Computed values

Janus PtSSe, two-dimensional (2D) nanosheet, number of layers: 3
functional: rev-vdW-DF2
cleavage energy: 0.50 J/m2

SnSSe (C2/m), sheet, 3 layers
functional: PBE+D3(BJ)
cleavage energy: 0.35 J/m2